DFT results

TiN(111), with a full layer of NH in the places of the next N versus methylated amorphous SiO2 (a model of SiOCH), with 2.8 Si-CH3 and 1.4 OH per nm², initial uptake of bis(ethylcyclopentadienyl)ruthenium with no inhibitor, precursor at 10 Pa | transition-state theory on optB88-vdW//r²SCAN+rVV10 (no better than guessing on published processes) (remark: r2SCAN+rVV10 missed its lab check on sticking probabilities; first steps on ideal surfaces, not a film's selectivity; one patch of a glass that a learned potential made; the limits are for a further step that takes 1 s or no time; the slab may have a lower form; this approach missed its lab check on selectivity; uptake on NH-covered TiN may be too low; uptake on SiOCH may be too high) | lower limit of log10 of the uptake rate on NH-covered TiN over that on SiOCH (150 °C): -11.1 | upper limit of log10 of the uptake rate on NH-covered TiN over that on SiOCH (150 °C): -7.4